Relaxed structures from a DFT study of SiH2CH3 adsorbed on Ru/Si-terminated CsCl-type RuSi(110) precovered with 13.4 O per nm²

They can include metastable forms and reference structures, such as a clean host or a free molecule. Learned potentials proposed many of the starting structures, and made any amorphous part.

A slab (CH5O13Ru32Si33), relaxed in rev-vdW-DF2 with the first 32 atoms held:
84
Lattice="10.1525 0 0 -3.3842 9.5719 0 0 0 25" pbc="T T F"
Ru 0.846 1.196 6
Si 3.384 1.196 6
Ru 5.922 1.196 6
Si 8.46 1.196 6
Si 0 3.59 6
Ru 2.538 3.59 6
Si 5.076 3.59 6
Ru 7.614 3.59 6
Ru -0.846 5.982 6
Si 1.692 5.982 6
Ru 4.23 5.982 6
Si 6.768 5.982 6
Si -1.692 8.375 6
Ru 0.846 8.375 6
Si 3.384 8.375 6
Ru 5.922 8.375 6
Si 0 0 8.072
Ru 2.538 0 8.072
Si 5.076 0 8.072
Ru 7.614 0 8.072
Ru -0.846 2.393 8.072
Si 1.692 2.393 8.072
Ru 4.23 2.393 8.072
Si 6.768 2.393 8.072
Si -1.692 4.786 8.072
Ru 0.846 4.786 8.072
Si 3.384 4.786 8.072
Ru 5.922 4.786 8.072
Ru -2.538 7.179 8.072
Si 0 7.179 8.072
Ru 2.538 7.179 8.072
Si 5.076 7.179 8.072
Ru 5.961 1.198 10.049
Ru 7.605 3.628 10.035
Ru -0.843 6.016 9.995
Ru 4.183 6.011 10.028
Ru 0.898 8.374 10.018
Ru 5.942 8.413 10.029
Ru 0.868 1.27 10.056
Si 5.114 3.539 10.108
Si -0.063 3.616 10.065
Ru 2.579 3.621 10.102
Si 3.462 1.183 10.163
Si 8.467 1.253 10.151
Si 1.667 5.998 10.164
Si 6.778 5.996 10.181
Si -1.661 8.426 10.165
Si 3.424 8.382 10.22
Ru 2.571 0.061 12.044
Ru 0.69 4.701 12.009
Ru 7.849 0.064 12.133
Ru -0.839 2.447 12.143
Ru 4.232 2.364 12.096
Ru 5.603 4.986 12.054
Ru -2.395 7.257 12.078
Si 3.105 4.675 12.329
Si 1.666 2.336 12.468
Ru 3.38 7.027 12.67
Si -3.196 9.499 12.769
O 5.909 3.204 12.946
O 1.001 6.567 12.937
O -1.126 4.339 13.028
O 2.768 9.017 13.059
Si 5.602 7.256 13.193
Si 4.898 0.43 13.537
O 7.993 1.661 13.479
O 2.58 3.428 13.491
Si -0.326 7.369 13.484
O 0.986 1.206 13.624
O 6.702 5.922 13.768
O 6.178 8.617 14.03
O 0.338 8.863 14.066
Si 6.755 2.514 14.164
Si 8.123 5.095 14.18
O 5.688 1.389 14.745
O -1.035 6.331 14.696
O 7.452 3.786 14.998
Si 3.482 6.699 15.092
H 1.379 5.42 15.544
H 4.884 6.501 15.614
H 3.058 8.046 15.594
H 2.804 4.362 15.72
C 2.418 5.373 15.897
H 2.428 5.576 16.98

A slab (CH5O13Ru32Si33), relaxed in rev-vdW-DF2 with the first 32 atoms held:
84
Lattice="10.1525 0 0 -3.3842 9.5719 0 0 0 25" pbc="T T F"
Ru 0.846 1.196 6
Si 3.384 1.196 6
Ru 5.922 1.196 6
Si 8.46 1.196 6
Si 0 3.59 6
Ru 2.538 3.59 6
Si 5.076 3.59 6
Ru 7.614 3.59 6
Ru -0.846 5.982 6
Si 1.692 5.982 6
Ru 4.23 5.982 6
Si 6.768 5.982 6
Si -1.692 8.375 6
Ru 0.846 8.375 6
Si 3.384 8.375 6
Ru 5.922 8.375 6
Si 0 0 8.072
Ru 2.538 0 8.072
Si 5.076 0 8.072
Ru 7.614 0 8.072
Ru -0.846 2.393 8.072
Si 1.692 2.393 8.072
Ru 4.23 2.393 8.072
Si 6.768 2.393 8.072
Si -1.692 4.786 8.072
Ru 0.846 4.786 8.072
Si 3.384 4.786 8.072
Ru 5.922 4.786 8.072
Ru -2.538 7.179 8.072
Si 0 7.179 8.072
Ru 2.538 7.179 8.072
Si 5.076 7.179 8.072
Ru 5.962 1.198 10.05
Ru 7.605 3.628 10.035
Ru -0.843 6.016 9.994
Ru 4.182 6.011 10.029
Ru 0.897 8.374 10.018
Ru 5.942 8.414 10.029
Ru 0.869 1.271 10.057
Si 5.114 3.538 10.109
Si -0.063 3.615 10.065
Ru 2.579 3.622 10.101
Si 3.462 1.181 10.163
Si 8.467 1.252 10.151
Si 1.668 5.999 10.164
Si 6.78 5.996 10.179
Si -1.662 8.424 10.167
Si 3.423 8.382 10.221
Ru 2.569 0.061 12.044
Ru 0.686 4.701 12.008
Ru 7.848 0.064 12.134
Ru -0.842 2.448 12.143
Ru 4.23 2.364 12.095
Ru 5.605 4.991 12.052
Ru -2.402 7.254 12.079
Si 3.102 4.673 12.327
Si 1.66 2.332 12.464
Ru 3.377 7.024 12.669
Si -3.201 9.492 12.772
O 5.903 3.209 12.948
O 0.996 6.567 12.937
O -1.128 4.34 13.03
O 2.767 9.015 13.06
Si 5.597 7.255 13.201
Si 4.896 0.429 13.536
O 7.989 1.663 13.476
O 2.574 3.424 13.487
Si -0.331 7.37 13.484
O 0.98 1.203 13.622
O 6.699 5.925 13.773
O 6.162 8.621 14.035
O 0.334 8.864 14.064
Si 6.751 2.517 14.164
Si 8.121 5.097 14.182
O 5.685 1.39 14.744
O -1.038 6.332 14.697
O 7.449 3.787 14.999
Si 3.477 6.69 15.091
H 1.404 5.356 15.526
H 4.882 6.522 15.617
H 3.024 8.028 15.593
H 2.856 4.341 15.724
C 2.44 5.341 15.891
H 2.432 5.55 16.974

A slab (CH5O13Ru32Si33), relaxed in rev-vdW-DF2 with the first 32 atoms held:
84
Lattice="10.1525 0 0 -3.3842 9.5719 0 0 0 25" pbc="T T F"
Ru 0.846 1.196 6
Si 3.384 1.196 6
Ru 5.922 1.196 6
Si 8.46 1.196 6
Si 0 3.59 6
Ru 2.538 3.59 6
Si 5.076 3.59 6
Ru 7.614 3.59 6
Ru -0.846 5.982 6
Si 1.692 5.982 6
Ru 4.23 5.982 6
Si 6.768 5.982 6
Si -1.692 8.375 6
Ru 0.846 8.375 6
Si 3.384 8.375 6
Ru 5.922 8.375 6
Si 0 0 8.072
Ru 2.538 0 8.072
Si 5.076 0 8.072
Ru 7.614 0 8.072
Ru -0.846 2.393 8.072
Si 1.692 2.393 8.072
Ru 4.23 2.393 8.072
Si 6.768 2.393 8.072
Si -1.692 4.786 8.072
Ru 0.846 4.786 8.072
Si 3.384 4.786 8.072
Ru 5.922 4.786 8.072
Ru -2.538 7.179 8.072
Si 0 7.179 8.072
Ru 2.538 7.179 8.072
Si 5.076 7.179 8.072
Ru 0.839 1.206 10.038
Ru 2.531 3.592 10.027
Ru 7.629 3.574 10.018
Ru 4.22 5.976 10.023
Ru 5.938 8.371 10
Si 3.339 1.23 10.12
Ru 5.906 1.174 10.075
Si 5.061 3.585 10.1
Ru -0.801 6.014 10.063
Si 6.746 6.01 10.12
Si 3.424 8.32 10.107
Si -1.679 8.415 10.116
Ru 0.86 8.361 10.082
Si 8.5 1.202 10.204
Si -0.007 3.602 10.196
Si 1.742 5.957 10.235
Ru 4.203 2.418 12.047
Ru 5.935 4.777 11.984
Ru 7.595 7.224 11.974
Ru 2.705 0.022 12.137
Ru 0.784 4.795 12.14
Ru 4.371 9.511 12.079
Ru 9.199 2.486 12.187
Si 5.337 0.24 12.302
Ru 2.406 7.313 12.345
Si -0.093 7.061 12.355
Si 6.908 2.587 12.844
O 4.547 7.569 12.823
O 4.195 4.287 12.948
O -2.502 9.026 12.984
O 2.623 1.771 13.248
O -0.957 4.316 13.229
O 5.873 1.416 13.542
Si 1.277 2.691 13.456
Si 9.685 0.199 13.617
Si 3.061 5.303 13.626
Si 7.839 5.332 13.566
O -1.174 6.698 13.677
O 6.875 3.894 13.921
O 1.885 4.13 14.178
O 0.197 1.657 14.275
Si 5.255 7.141 14.285
O 6.652 6.287 14.406
H 0.597 9.039 14.641
Si 1.683 7.985 14.686
O 4.035 6.097 14.805
O 5.724 8.684 14.794
H 2.886 8.703 15.216
H 0.323 6.052 15.57
C 1.1 6.72 15.959
H 1.937 6.123 16.341
H 0.671 7.296 16.794

A slab (CH5O13Ru32Si33), relaxed in rev-vdW-DF2 with the first 32 atoms held:
84
Lattice="10.1525 0 0 -3.3842 9.5719 0 0 0 25" pbc="T T F"
Ru 0.846 1.196 6
Si 3.384 1.196 6
Ru 5.922 1.196 6
Si 8.46 1.196 6
Si 0 3.59 6
Ru 2.538 3.59 6
Si 5.076 3.59 6
Ru 7.614 3.59 6
Ru -0.846 5.982 6
Si 1.692 5.982 6
Ru 4.23 5.982 6
Si 6.768 5.982 6
Si -1.692 8.375 6
Ru 0.846 8.375 6
Si 3.384 8.375 6
Ru 5.922 8.375 6
Si 0 0 8.072
Ru 2.538 0 8.072
Si 5.076 0 8.072
Ru 7.614 0 8.072
Ru -0.846 2.393 8.072
Si 1.692 2.393 8.072
Ru 4.23 2.393 8.072
Si 6.768 2.393 8.072
Si -1.692 4.786 8.072
Ru 0.846 4.786 8.072
Si 3.384 4.786 8.072
Ru 5.922 4.786 8.072
Ru -2.538 7.179 8.072
Si 0 7.179 8.072
Ru 2.538 7.179 8.072
Si 5.076 7.179 8.072
Ru 5.908 1.171 10.027
Ru 7.628 3.58 10.046
Ru -0.827 6.004 10.027
Ru 4.244 5.973 10.017
Ru 0.838 8.382 10.021
Ru 0.873 1.178 10.065
Si 8.411 1.229 10.105
Si -0.047 3.625 10.105
Ru 2.505 3.569 10.058
Si 5.104 3.575 10.106
Si 1.703 5.99 10.113
Si 6.792 5.961 10.106
Si 3.381 8.362 10.113
Ru 5.931 8.413 10.058
Si 3.373 1.153 10.239
Si -1.654 8.4 10.239
Ru -0.654 2.257 12.078
Ru 4.25 2.467 12.085
Ru 0.855 4.809 12.057
Ru 2.616 7.124 12.132
Ru 7.551 7.135 12.085
Ru 4.211 9.556 12.057
Ru 6.075 4.678 12.15
Ru 1.921 0.436 12.613
Si 1.939 2.768 12.643
Si 6.496 9.214 12.643
O 7.809 1.704 13.125
O -0.695 4.034 13.124
O 0.836 6.6 13.051
O 2.517 8.976 13.052
Si 4.659 0.469 13.245
O 4.385 4.19 13.202
O 5.973 6.433 13.204
Si -0.583 7.415 13.246
Si 6.586 2.732 13.588
Si 8.081 4.846 13.589
Si 3.161 5.233 13.59
Si 4.58 7.239 13.59
O 0.085 8.913 13.846
O 2.007 4.046 13.92
O 5.314 8.723 13.919
O 5.429 1.663 14.235
O -1.449 6.29 14.238
O 7.353 3.774 14.677
O 3.856 6.246 14.759
Si 1.391 0.813 15.022
H 9.14 1.415 15.39
H 0.015 2.873 15.389
H 2.67 1.391 15.556
H -2.106 8.987 15.559
C -0.037 1.819 15.692
H 0.027 1.775 16.793

A slab (O13Ru32Si32), relaxed in rev-vdW-DF2 with the first 32 atoms held:
77
Lattice="10.1525 0 0 -3.3842 9.5719 0 0 0 25" pbc="T T F"
Ru 0.846 1.196 6
Si 3.384 1.196 6
Ru 5.922 1.196 6
Si 8.46 1.196 6
Si 0 3.59 6
Ru 2.538 3.59 6
Si 5.076 3.59 6
Ru 7.614 3.59 6
Ru -0.846 5.982 6
Si 1.692 5.982 6
Ru 4.23 5.982 6
Si 6.768 5.982 6
Si -1.692 8.375 6
Ru 0.846 8.375 6
Si 3.384 8.375 6
Ru 5.922 8.375 6
Si 0 0 8.072
Ru 2.538 0 8.072
Si 5.076 0 8.072
Ru 7.614 0 8.072
Ru -0.846 2.393 8.072
Si 1.692 2.393 8.072
Ru 4.23 2.393 8.072
Si 6.768 2.393 8.072
Si -1.692 4.786 8.072
Ru 0.846 4.786 8.072
Si 3.384 4.786 8.072
Ru 5.922 4.786 8.072
Ru -2.538 7.179 8.072
Si 0 7.179 8.072
Ru 2.538 7.179 8.072
Si 5.076 7.179 8.072
Ru 5.922 1.201 10.047
Ru -0.855 5.955 10.028
Ru 4.221 5.981 10.033
Ru 0.864 8.37 10.026
Ru 0.822 1.196 10.061
Si 8.43 1.24 10.111
Si -0.073 3.583 10.082
Ru 2.572 3.557 10.105
Si 5.108 3.576 10.119
Ru 7.591 3.583 10.057
Si 6.831 5.965 10.121
Si 3.355 8.401 10.095
Ru 5.898 8.382 10.098
Si 3.444 1.175 10.174
Si 1.691 6.034 10.211
Si -1.61 8.347 10.164
Ru 2.551 0.053 12.049
Ru 0.756 4.623 12.005
Ru 7.648 0.105 12.095
Ru 5.717 5 12.131
Ru -2.479 7.237 12.101
Ru 2.793 7.298 12.139
Ru -0.806 2.364 12.163
Ru 4.235 2.431 12.151
Si 3.206 4.873 12.183
Si 5.239 7.485 12.356
Si 0.215 0.139 12.528
Si 1.854 2.441 12.511
O 0.956 6.539 12.928
O 2.629 9.078 13.136
O 7.78 1.731 13.32
O 5.609 3.378 13.328
O 7.296 5.572 13.259
O -0.655 3.98 13.391
O 2.594 3.756 13.459
Si -0.39 7.324 13.511
O 6.152 8.547 13.52
Si 4.771 0.499 13.615
O 1.115 1.278 13.59
O 0.242 8.846 14.063
Si 6.663 2.53 14.249
Si 8.404 4.871 14.227
O -0.91 6.215 14.739
O 5.649 1.357 14.843
O 7.532 3.701 15.069
